According to rMS-RPBEl, Cs$_{4}$HF$_{2}$Br (space group Pmmm) (remark: doubtful) has an electron band mass of 0.61 m_0.
According to PBEsol, Pb$_{3}$SnCa$_{2}$Sr$_{2}$Te$_{8}$ (space group C2/m) has an electron band mass of 0.18 m_0.